Calculated properties

When Li16Nb2P8O (space group #148) is calculated with MACE-MPA-0 (machine-learned potential), the K0 is 50 GPa.
When SiGeO4 (space group #20) is calculated with PBEsol, the K0 is 17 GPa.
We ran PET-OMat-S (machine-learned potential) on La2ThIr3Cd3 (space group #38) and found that its K0 is 95 GPa.
We ran SevenNet-l3i5+D3(BJ) (machine-learned potential) on zincblende gallium nitride and found that its K0 is 178 GPa. When GaN (wurtzite, P63mc) is measured, the bulk modulus is 203 GPa.
We ran PET-OMat-S (machine-learned potential) on TiNbMn3Fe (space group #36) and found that its K0 is 175 GPa.
When ZnAgZr4 (space group #65) is calculated with PET-OMAD-S (machine-learned potential), the K0 is 97 GPa.
We ran PET-OMAD-S (machine-learned potential) on Pt2GeSi (space group #31) and found that its K0 is 175 GPa.
We ran PET-OMat-S (machine-learned potential) on BaCaW2O8 (space group #82) and found that its K0 is 61 GPa.
When HgZnSeS (space group #156) is calculated with Stillinger-Weber (force field), the K0 is 68 GPa.
We ran MACE-MPA-0 (machine-learned potential) on Al4PAsSb2 (space group R3m) and found that its K0 is 66 GPa.
When ZrTiCu2 (space group #8) is calculated with EAM (force field) (remark: doubtful: it relaxed to a cell whose proportions differ from the given one's by over 8%), the K0 is 110 GPa.
When Cu3AgSO (space group R3m) is calculated with PBE, the K0 is 52 GPa.
When AlIn3P2Sb2 (space group #8) is calculated with PET-MAD-S 1.6 (machine-learned potential), the K0 is 54 GPa.
We ran r2SCAN+rVV10 on BN (space group P-6m2) and found that its K0 is 149 GPa. Measurements on BN (zinc blende, F-43m) find a bulk modulus of 400 GPa (300 K, adiabatic, derived from elastic constants).
When Ti2NbN3 (space group Immm) is calculated with PET-OMat-S (machine-learned potential), the K0 is 280 GPa.
We ran MACE-MPA-0 (machine-learned potential) on HfTiMoN3 (space group #6) and found that its K0 is 242 GPa.
We ran PET-MAD-S 1.6+D3(BJ) (machine-learned potential) on SnZnSe2 (space group #160) and found that its K0 is 30 GPa.
We ran optB88-vdW on Cu2SnBi (space group P-6m2) and found that its K0 is 70 GPa.
When VWGe2Si2 (space group #65) is calculated with PBE, the K0 is 175 GPa.
We ran r2SCAN on ZrSnHf2Si4O16 (space group #71) and found that its K0 is 261 GPa.
When ZnCdSn2O6 (space group #8) is calculated with PBE, the K0 is 100 GPa.
When Y4Sb2S3 (space group #187) is calculated with optB88-vdW (remark: doubtful: differences from other cells or methods may come from unequal k-meshes, smearings or other settings), the K0 is 64 GPa.
When Y4CaCdSe8 (space group #216) is calculated with MACE-MPA-0+D3(BJ) (machine-learned potential), the K0 is 47 GPa.
When Li2AuP (space group #194) is calculated with PET-OMat-S (machine-learned potential), the K0 is 60 GPa.